Within PET-OMat-S (machine-learned potential), V6AlZn [Amm2] is found to have an E_form of -0.1 eV/atom.
Within PET-OMAD-S (machine-learned potential), Li6SbAs [P4/nmm] (superlattice with a 2 + 2 repeat) is found to have an E_form of -0.7 eV/atom.
Within TPSS, Rb2AuCl [R-3m] is found to have an E_form of -1.0 eV/atom.
HfSi2S6 [P-31m] was studied in r2SCAN+D3(BJ), where its E_form equals -1.0 eV/atom.